With transition-state theory on r2SCAN+rVV10, we obtain for the reaction N-H* + Ru(EtCp)2 → N-Ru(EtCp)* + EtCpH (Ru(EtCp)2 = bis(ethylcyclopentadienyl)ruthenium) at a full inhibitor layer of 2,2,6,6-tetramethyl-3,5-heptanedione (enol) (bound by Hthd + NH2* → C11H19O2* + NH3; 1.7 per nm²), less one molecule per cell, on amorphous Si3N4 with 4.3 NH2 and 4.3 NH per nm² (1.16 nm² cell, gas at 10 Pa) (remark: not checked against measurements; crowded by its periodic images; its edge-sharing tetrahedra may be unusually reactive; one patch of a glass that a learned potential made; the product can fall back, so it assumes a further step that takes 1 s; the reference layer relaxed to a lower form; the slab has a lower form; with estimated vibrations) a base-10 logarithm of the per-site net rate in s⁻¹ at 150 °C, assuming no competing reactions of -25.6, a base-10 logarithm of the per-site net rate in s⁻¹ at 250 °C, assuming no competing reactions of -20.6 and a base-10 logarithm of the per-site net rate in s⁻¹ at 350 °C, assuming no competing reactions of -16.7. Calculations on the reaction [CHO2]* + Mo(CO)6 → [CHO2]Mo(CO)5* + CO at a full inhibitor layer of HCOOH (bound by HCOOH + OH* → CHO2* + H2O; 4.1 per nm²), less one molecule per cell, on amorphous SiO2 with 4.1 OH per nm² (1.45 nm² cell, gas at 10 Pa) with transition-state theory on ωB97M-V//r2SCAN+rVV10 (remark: not checked against measurements; from a constrained structure, not a true saddle; one patch of a glass that a learned potential made; the slab has a lower form; with estimated vibrations) yield a base-10 logarithm of the per-site net rate in s⁻¹ at 150 °C, assuming no competing reactions of -7.9, a base-10 logarithm of the per-site net rate in s⁻¹ at 250 °C, assuming no competing reactions of -6.4 and a base-10 logarithm of the per-site net rate in s⁻¹ at 350 °C, assuming no competing reactions of -5.2.